Simulation summary

cubic BAs [F-43m], interstitial Cu, charge +1 by DFT-PBEsol => diagonal element of the isotropic on-site force-constant matrix of Cu 6.6 eV/Å²
alpha-GaN, interstitial copper atom (Cu_i), defect charge of +1 by DFT-r2SCAN => smallest eigenvalue of the on-site force-constant matrix of Cu 6.2 eV/Å², intermediate principal value of the onsite force-constant tensor Φii of the copper atom 11.1 eV/Å², on-site force constant of Cu along the stiffest direction 11.1 eV/Å²
zinc-blende GaP, interstitial copper atom (Cu_i), defect charge of +1 by DFT-HSE06 => diagonal element of the isotropic on-site force-constant matrix of Cu 2.9 eV/Å²
zinc-blende GeSi, copper incorporated on the germanium sublattice (Cu_Ge), ordered host, defect in charge state -1 by DFT-r2SCAN (remark: rough, as its electronic state depends on the k-points; sensitive to a small gap between the defect's levels) => smallest eigenvalue of the on-site force-constant matrix of Cu 7.0 eV/Å², intermediate principal value of the onsite force-constant tensor Φii of the copper atom 10.3 eV/Å², on-site force constant of Cu along the stiffest direction 10.6 eV/Å²
alpha-Al2O3 [R-3c], interstitial Cu, charge +1 by DFT-HSE06 => smallest eigenvalue of the on-site force-constant matrix of Cu 6.4 eV/Å², intermediate principal value of the onsite force-constant tensor Φii of the copper atom 6.4 eV/Å², on-site force constant of Cu along the stiffest direction 18.8 eV/Å²
4H-SiC [P63mc], Cu on C's site, 4H polytype, quasi-cubic (k) C site, charge +3, Cu relaxed off the site by DFT-r2SCAN => smallest eigenvalue of the on-site force-constant matrix of Cu 6.6 eV/Å², intermediate principal value of the onsite force-constant tensor Φii of the copper atom 6.6 eV/Å², on-site force constant of Cu along the stiffest direction 11.6 eV/Å²